Calculated properties

indium gallium zinc oxide (#10), Zn–N defect pair (Zn_{Ga}–N_{O}), Ga and Zn ordered in rows, charge +3, spin 1/2, on the O site with 1 Ga and 3 In at a mean 2.15 Å, about C1 symmetry, nucleus: In with 5 O at 2.05 to 2.27 Å and 1 N at 2.28 Å, 2.28 Å from the atom with the most spin by r2SCAN on HSE06 geometries (remark: the isotropic part lacks core polarization) → A_iso(¹¹⁵In) 60.0 MHz, anisotropic ¹¹⁵In hyperfine interaction constant b (A∥ = a + 2b) 8.46 MHz
HfO2/SiO2 on s-Si0.75Ge0.25(001) (pseudomorphic to Si), O atom (bonded to 2 Si at 1.61 to 1.64 Å with an angle of 124°; 2.4 Å into the amorphous SiO2 from the SiO2/HfO2 interface nearest the channel's lower face) in a stack by HSE06 ΔSCF (remark: atoms' shifts narrowly missed their lab check; one small model of the interface; the alloy is an ordered stand-in) → ΔBE(O 1s) vs. the interior mean of the a-SiO2 on the channel's top surface -0.21 eV
clean Mo(110) vs. amorphous HfO2 with 6.7 OH/nm², initial uptake of tetrakis(dimethylamido)hafnium after the inhibitor bis(dimethylamino)dimethylsilane (100 Pa; a full layer wherever it stays), precursor partial pressure 10 Pa by transition-state theory on r2SCAN+rVV10 (no better than guessing on published processes) (remark: this method missed its lab check on sticking probabilities; first steps on ideal surfaces, not a film's selectivity; one patch of a glass that a learned potential made; the limits are for a further step that takes 1 s or no time; this approach missed its lab check on selectivity; uptake on HfO2 is rough; uptake on Mo(110) may be too high) → lower limit of log10 r_uptake(Mo(110)) − log10 r_uptake(HfO2) at 150 °C -10.5, lower limit of log10 r_uptake(Mo(110)) − log10 r_uptake(HfO2) at 250 °C -8.3, lower limit of log10 r_uptake(Mo(110)) − log10 r_uptake(HfO2) at 350 °C -6.8, upper end of the range of log10(rate on Mo(110) / rate on HfO2) for uptake at 150 °C -5.3, upper end of the range of log10(rate on Mo(110) / rate on HfO2) for uptake at 250 °C -4.0, upper end of the range of log10(rate on Mo(110) / rate on HfO2) for uptake at 350 °C -3.1
amorphous SiO2 with 4.1 OH groups/nm², Si atom (in a molecule with no bond to the surface; bonded to O and 3 C) of intact adsorbed SiMe3(OEt), areal coverage of 0.69 per square nanometer by r2SCAN+rVV10 (remark: one small patch, and a learned potential made the glass; the surface is metastable, as it has a lower form) → silicon–oxygen bond length 1.69 Å, silicon–carbon bond length 1.86 Å, perpendicular height above the outermost heavy atom of the adsorbate-free substrate 0.1 Å
gas-phase dissociation Ga(SiMe3)Cl2 → Ga(SiMe3)Cl + Cl by B2GP-PLYP-D3(BJ)//ωB97X-D3(BJ) (remark: not checked against measurements) → ΔE_diss(0 K) 4.31 eV
polar orthorhombic (Pca21) HfO2 with Sr on 9.38% of the cation sites and compensating vacancies on 4.69% of the O sites, relaxed lattice parameters and positions (zero stress), one Hf29Sr3O61 SQS, no configurational averaging by r2SCAN+rVV10 (remark: the polar phase is strongly distorted) → cell volume normalized per cation site 34.09 Å³, mean displacement of the anions along the polar axis from the cubic fluorite positions 0.202 Å
PbZrO3 (Pbam), Sr on Pb's site, on the 4h site with 8 O neighbours at a mean 2.73 Å by DFT-r2SCAN (remark: this charge state isn't settled) → Q_Bader(Sr), q = 0 1.63 e, Q_Bader(Sr), q = -2 1.62 e
HCl on the clean SrO-terminated tetragonal SrTiO3(001) surface, adsorbed as the whole molecule, 0.83 per square nanometre by RPBE-D3//r2SCAN+rVV10 (remark: not checked against measurements; the real surface's reconstruction is left out; at best metastable, as a reacted form is lower in r2SCAN+rVV10) → E_ads (negative for stable adsorption) -0.22 eV